With r2SCAN + harmonic transition-state theory, we obtain for a regular O atom near the interface of HfO2/SiO2 on Si(001) (1.0 Å into the amorphous SiO2 from interface 1, the upper (001) face of Si against SiO2, total charge +1, reaction: H in a bond of the channel → H on the interface's O) (remark: one path at one site in one model; the reactants have a lower arrangement; only H's modes are counted; no tunnelling; not checked against measurements) a hydrogen-to-deuterium isotope effect on the forward reaction rate at 125 °C of 2.5 and a hydrogen-to-deuterium isotope effect on the forward reaction rate at 400 °C of 1.8.
Calculations on a vacant N site near the interface of Si3N4 on both polar faces of GaN (1.8 Å into the amorphous Si3N4 from interface 2, the N face, (000-1), of GaN against Si3N4, total charge +2, reaction: H in the N vacancy → the vacancy + H on a nearby anion) with r2SCAN + harmonic transition-state theory (remark: one path at one site in one model; only H's modes are counted; no tunnelling; not checked against measurements) yield a hydrogen-to-deuterium isotope effect on the forward reaction rate at 125 °C of 2.0, a hydrogen-to-deuterium isotope effect on the forward reaction rate at 400 °C of 1.7, a reverse H/D kinetic isotope effect at 125 °C of 3.6 and a reverse H/D kinetic isotope effect at 400 °C of 2.2.
Calculations on regular O site near the interface between amorphous InGaZnO4 and amorphous HfO2 on top of it (0.8 Å into the amorphous HfO2 from interface 1, total charge +1, reaction: O-H → H on another O, sought towards the channel's middle) with r2SCAN + harmonic transition-state theory (remark: one path at one site in one model; only H's modes are counted; no tunnelling; not checked against measurements) yield a hydrogen-to-deuterium isotope effect on the forward reaction rate at 125 °C of 3.3 and a hydrogen-to-deuterium isotope effect on the forward reaction rate at 400 °C of 2.1.
Calculations on near-interface trivalent silicon (two Si back bonds, one O back bond), SiO2 on Si(001) (1.2 Å into the Si from interface 1, total charge 0, reaction: Si-H + H2O → Si-OH + H2) with r2SCAN + harmonic transition-state theory (remark: one path at one site in one model; only H's modes are counted; no tunnelling; not checked against measurements) yield a hydrogen-to-deuterium isotope effect on the forward reaction rate at 125 °C of 5.0 and a hydrogen-to-deuterium isotope effect on the forward reaction rate at 400 °C of 2.8.
With r2SCAN + harmonic transition-state theory, we obtain for an In DB (neighbors: 2 P, 1 O) near the Al2O3/InP(001) interface (In-terminated InP) (0.5 Å into the InP from interface 1, the upper cation-terminated (001) face of InP against Al2O3, total charge 0, reaction: In• + H2 → In-H + H) (remark: one path at one site in one model; the released atom ends up bonded, not free; only H's modes are counted; no tunnelling; not checked against measurements) a hydrogen-to-deuterium isotope effect on the forward reaction rate at 125 °C of 3.9 and a hydrogen-to-deuterium isotope effect on the forward reaction rate at 400 °C of 2.7.
With r2SCAN + harmonic transition-state theory, we obtain for near-interface oxygen vacancy in a-Al2O3/a-InGaZnO4 (2.0 Å into the amorphous Al2O3 from interface 1, total charge +2, reaction: H in the O vacancy + H on a nearby anion → the vacancy + H2) (remark: one path at one site in one model; only H's modes are counted; no tunnelling; not checked against measurements) a hydrogen-to-deuterium isotope effect on the forward reaction rate at 125 °C of 3.5, a hydrogen-to-deuterium isotope effect on the forward reaction rate at 400 °C of 2.3, a reverse H/D kinetic isotope effect at 125 °C of 2.4 and a reverse H/D kinetic isotope effect at 400 °C of 2.1.
With r2SCAN + harmonic transition-state theory, we obtain for a near-interface N dangling bond with two Si back bonds for Si3N4 on polar-oriented Al0.25Ga0.75N (5.2 Å into the amorphous Si3N4 from interface 1, the metal face, (0001), of Al0.25Ga0.75N against Si3N4, total charge +1, reaction: N-H + H on an anion → bare N + H2) (remark: one path at one site in one model; the bonds that change differ from those named; a lower spin state wasn't relaxed; only H's modes are counted; no tunnelling; not checked against measurements) a hydrogen-to-deuterium isotope effect on the forward reaction rate at 125 °C of 11.3, a hydrogen-to-deuterium isotope effect on the forward reaction rate at 400 °C of 3.7, a reverse H/D kinetic isotope effect at 125 °C of 2.3 and a reverse H/D kinetic isotope effect at 400 °C of 1.9.
With r2SCAN + harmonic transition-state theory, we obtain for a regular Si-O bond near the interface of amorphous SiO2 on amorphous InGaZnO4 (model 2) (0.8 Å into the amorphous SiO2 from interface 2, total charge 0, reaction: Si-O + H2 → Si-H + H-O) (remark: one path at one site in one model; more than one step, with one saddle converged; only H's modes are counted, with one too many at the saddle; no tunnelling; not checked against measurements) a hydrogen-to-deuterium isotope effect on the forward reaction rate at 125 °C of 0.8, a hydrogen-to-deuterium isotope effect on the forward reaction rate at 400 °C of 1.1, a reverse H/D kinetic isotope effect at 125 °C of 1.5 and a reverse H/D kinetic isotope effect at 400 °C of 1.3.